Q: What does r2SCAN give for K3Mn2P2F (I4/mmm)?
A: The magnetic moment is 0.00 μB/atom.